[DFT-r2SCAN] Mg2Pt3O8 (C2/m), at 600 K: phonon thermal conductivity in the a direction inside one 100 nm grain = 3.0 W/m-K, intragranular κ_lat along the b axis (grain size 100 nm) = 9.2 W/m-K, phonon thermal conductivity in the c direction inside one 100 nm grain = 11 W/m-K